First-principles data

low-density amorphous InGaZnO₄ (5.24 g/cm³), Zn atom (neighbours O at 1.89 and 1.95 Å; nearest metal Ga at 3.13 Å; 1.92 Å from the defect) with the most spin in its sphere at an O vacancy (charge +1; the missing O was bonded to 2 In and 1 Zn; nearest metals Zn at 1.9 Å, In at 2.3 Å, In at 2.5 Å, Ga at 3.1 Å and Ga at 3.8 Å) / HSE06 on r²SCAN geometries (remark: not checked against measurements; a learned potential made the glass; the isotropic part lacks core polarization; this form is never the stable one in HSE06) / isotropic ⁶⁷Zn hyperfine coupling: 554 MHz / principal ⁶⁷Zn hyperfine value (smallest in size): 544 MHz / principal ⁶⁷Zn hyperfine value (middle in size): 545 MHz / principal ⁶⁷Zn hyperfine value (largest in size): 572 MHz
amorphous Ga-Zn-O with Ga:Zn = 1:5, Zn atom (neighbours O at 1.88, 1.98 and 2.04 Å; H at 1.60 Å; nearest metal Zn at 2.79 Å; 1.6 Å from the defect) at an O vacancy holding one H (charge 0; as H on metal; the missing O was bonded to 4 Zn; nearest metals Zn at 1.7 Å, Zn at 2.1 Å, Zn at 2.2 Å, Zn at 2.7 Å and Ga at 3.2 Å) / HSE06 on r²SCAN geometries (remark: not checked against measurements; a learned potential made the glass; it may ionize in a larger cell; the isotropic part lacks core polarization; this form is never the stable one in HSE06) / isotropic ⁶⁷Zn hyperfine coupling: 73.5 MHz / principal ⁶⁷Zn hyperfine value (smallest in size): 70.4 MHz / principal ⁶⁷Zn hyperfine value (middle in size): 70.5 MHz / principal ⁶⁷Zn hyperfine value (largest in size): 79.5 MHz